{"formula": "CoCu2Al3", "sg": "C2/m", "xc": "DFT (PBEsol)", "mean distance from Co to its 8 nearest neighbours [Å]": 2.505, "mean distance from Cu to its 8 nearest neighbours [Å]": 2.523}
{"formula": "YCo2Ni2Sn", "sg": "Cmmm", "xc": "DFT (r2SCAN)", "mean distance from Co to its 8 nearest neighbours [Å]": 2.578}